{"formula": "tetragonal TiHf3O8", "sg": "I-42m", "case": "ε_[110] = -2.4%, uniaxial", "xc": "PBE", "hole mass (harmonic mean over directions) [m_e]": 1.746, "energy relative to the unstrained cell [meV/atom]": 0.170, "uniaxial stress, positive in tension [GPa]": -0.708}